Simulation summary

DFT-r2SCAN gives GaAu5Eu in I-4m2 a Eu local moment of 6.76 Bohr magnetons.
r2SCAN+U+rVV10 gives MnTlNa2I6 in R3 a Tl local moment of -0.18 Bohr magnetons and a Mn local moment of 4.56 Bohr magnetons.
DFT-r2SCAN predicts that Cu2AsO4 in I41/amd has a Cu local moment of 0.39 Bohr magnetons and an O local moment of 0.06 Bohr magnetons.
DFT-r2SCAN gives AlCr3C2 in P63/mmc an Al local moment of -0.08 Bohr magnetons and a C local moment of -0.06 Bohr magnetons.